Calculated properties

derived from displacements and Berry phases for the dielectric response (r²SCAN+U) run on chromium orthoniobate [No. 13] finished: lowest IR-active phonon frequency = 203 cm⁻¹
derived from displacements and Berry phases for the dielectric response (r²SCAN+U) run on manganese metatitanate [No. 161] finished: lowest IR-active phonon frequency = 183 cm⁻¹
derived from displacements and Berry phases for the dielectric response (r²SCAN+U) run on MnTiO4 [Pmc21] finished: lowest IR-active phonon frequency = 180 cm⁻¹
derived from displacements and Berry phases for the dielectric response (r²SCAN) run on YTiRuO6 [No. 1] finished: lowest IR-active phonon frequency = 133 cm⁻¹
derived from displacements and Berry phases for the dielectric response (r²SCAN+U) run on Na6Cu3Ti2SnO12 [No. 12] finished: lowest IR-active phonon frequency = 146 cm⁻¹
derived from displacements and Berry phases for the dielectric response (r²SCAN+U+rVV10) run on Cu(BF4)F [No. 15] finished: lowest IR-active phonon frequency = 136 cm⁻¹
derived from displacements and Berry phases for the dielectric response (r²SCAN+U) run on MnTiGeO5 [Pnma] finished: lowest IR-active phonon frequency = 72 cm⁻¹